r²SCAN run on hexagonal InY2 in P63/mmc finished: ħω_p (intraband, unscreened) = 2.65 eV, smallest eigenvalue of the unscreened plasma frequency tensor = 2.34 eV, lowest plasmon energy = 12.77 eV, solar absorptance αs (opaque) = 50 %, fraction of daylight transmitted by a 10-nm-thick film = 33 %, hyperbolic bandwidth = 0.00 eV
r2SCAN+rVV10 run on EuI2 in Pnma finished: bulk modulus K = 20 GPa
r²SCAN run on rhombohedral Ba2Mg15Zn2 in R-3m (remark: metallic, and in good metals electrons carry most of the heat) finished: K/G = 1.57, vl = 4.83 km s⁻¹, transverse sound velocity = 2.83 km s⁻¹, mean sound velocity vm = 3.14 km s⁻¹, Debye temperature (ΘD) = 318 K, glass limit of κ_lat = 0.67 W/(m K)
r2SCAN+rVV10 shifted to the HSE06 gap run on cubic Br8Na6Sr in Fm-3m finished: threshold energy for direct absorption of 10 per micrometer = 6.31 eV, direct optical absorption coefficient α at λ = 589 nm = 0.00 per μm, η_max of an ideal 0.5 μm thick solar cell (direct transitions only) = 0.0 %